Simulation summary

* NiAs-type AlP, -2.25% biaxial strain in the (11-20) plane, other dimensions held: r²SCAN density of states within about 0.2 eV of the Fermi level 0.103 states/eV per atom, energy relative to the unstrained cell 14.82 meV/atom, mean in-plane stress, positive in tension -6.933 GPa